DFT results

DFT-PBEsol run on (101) tetragonal MgMo4Ir5 surface (space group P4/mmm), slab thickness = 11.0 Å finished: near-Fermi-level density of states (DOS, window half-width ≈ 0.2 eV) = 0.810 states/eV per atom
DFT-r2SCAN run on (100) tetragonal CaNi4Sb2 surface (space group P42/mnm), slab thickness = 11.3 Å finished: electron work function = 3.86 eV
PET-OMAD-S (machine-learned potential) run on monoclinic InAu5Sb2 (space group P21/m) (remark: without LO-TO splitting) finished: highest phonon wavenumber at q = 0 (without LO–TO splitting) = 150 cm^-1
vdW-DF-cx run on cubic Na16Ba6N (space group Im-3m), neutral H in an interstitial position, 46-atom supercell, referenced to the pure elements (remark: doubtful: it includes the strain energy of another functional's geometry) finished: ΔE_f = -0.91 eV
HSE06+D3(BJ) run on AsTeS2 (space group P1) (remark: doubtful: it includes the strain energy of another functional's geometry) finished: heat of formation = -0.07 eV per atom
DFT-r2SCAN run on orthorhombic LaScNi10 (space group Pmmm), neutral Ni vacancy (site 5 of 5), 24 atoms/cell finished: mean radial displacement of the defect's first coordination shell (positive outward) = -0.014 angstrom, maximum atomic displacement in the host lattice = 0.083 angstrom
DFT-HSE06 run on monoclinic HfZr3S6 (space group C2/m) finished: near-Fermi-level density of states (DOS, window half-width ≈ 0.4 eV) = 0.336 states/eV per atom
rVV10 run on PbZnS2 (space group P3m1), Cl substituting for S (site 4 of 4), 1 in 16 (remark: doubtful: the moment doesn't fit the electron count, so bands are partly filled on this k-mesh) finished: calculated energy of the lowest unoccupied state relative to the highest occupied state = 0.000 eV
DFT-PBEsol run on Nb3Mn8In (space group P3m1), W substituting for Nb (next to 1 In, 12 Mn and 3 Nb), 1 in 9 (remark: doubtful) finished: net magnetic moment of the simulation cell (spin only) = 0.001 μB, maximum atom-resolved spin moment = 0.000 μB, spin polarisation in the vicinity of the Fermi level = 0.19 %
DFT-HSE06 run on (010) monoclinic AuAsTe surface (space group Cm), slab thickness = 8.0 Å finished: calculated band gap E_g = 0.00 eV
vdW-DF2 run on MoIr2, thin (001)-oriented layer, ~11 Å slab cut parallel to the {0001} planes of the hexagonal parent structure finished: near-Fermi-level density of states (DOS, window half-width ≈ 0.2 eV) = 0.920 states/eV per atom
DFT-PBEsol run on Y2Pt6Si (space group C2/m), (001) surface, 11.7 Å film finished: surface formation energy = 1.08 J/m²
DFT-r2SCAN run on SrAu3 (space group R-3m), (11-20) surface, 11.7 Å film finished: surface formation energy = 0.80 J/m²
DFT-PBEsol run on (100) tetragonal Th2NBiO surface (space group I-4m2), slab thickness = 8.1 Å finished: mean NN distance = 2.463 angstrom, film thickness t from the outermost nuclear positions = 6.112 angstrom, shortest interatomic distance = 2.172 angstrom
SG4 run on (11-20) trigonal CaMg5As4 surface (space group P-3m1), slab thickness = 6.4 Å finished: E_vac − E_VBM = 4.44 eV
HISS run on BaIrNiSi2 (space group I-4m2), Pt substituting for Ni, 1 in 5 finished: near-Fermi-level density of states (DOS, window half-width ≈ 0.4 eV) = 0.348 states/eV per atom
DFT-HSE06 run on Pt2Te3 (space group R-3c), neutral Te interstitial, 30-atom cell, Te-rich (remark: doubtful: it includes the strain energy of another functional's geometry) finished: ΔE_f = 2.33 eV
DFT (LDA) run on orthorhombic Ti4Fe3Ni (space group Pmmm), substitutional Ta impurity at the Ti site (next to 8 Fe), 1/16 substitution finished: near-Fermi-level density of states (DOS, window half-width ≈ 0.4 eV) = 0.875 states/eV per atom
DFT-r2SCAN run on La3BiIn4O12 (space group Pm) finished: mean bond length at the La site for 8-fold coordination = 2.613 angstrom, mean bond length at the Bi site for 8-fold coordination = 2.660 angstrom
HSEsol run on VCo2Ga3 (space group P4/mmm) finished: near-Fermi-level density of states (DOS, window half-width ≈ 0.4 eV) = 0.315 states/eV per atom
vdW-DF2 run on tetragonal V5RuGa2 (space group P-4m2), substitutional Nb impurity at the vanadium site (site 1 of 2), 1/20 substitution finished: substitution energy E_sub = 0.27 eV
DFT-r2SCAN run on AgCu4Al2, thin (100)-oriented layer, ≈8-Å-thick layer, indices in the ordered crystal's lattice basis finished: electron work function = 4.10 eV
DFT-r2SCAN run on rhombohedral V3Cr4 (space group R-3), substitutional Sn impurity at the vanadium site, 1/12 substitution finished: substitution energy E_sub = 1.42 eV
DFT-PBEsol run on cubic Sr2FeNbO6 (space group Fm-3m), substitutional Zn impurity at the Fe site, 1/4 substitution (remark: not the ground state; doubtful: the moment doesn't fit the electron count, so bands are partly filled on this k-mesh) finished: near-Fermi-level density of states (DOS, window half-width ≈ 0.4 eV) = 0.289 states/eV per atom, spin polarisation in the vicinity of the Fermi level = -17.81 %, net magnetic moment of the simulation cell (spin only) = 11.19 μB, maximum atom-resolved spin moment = 3.054 μB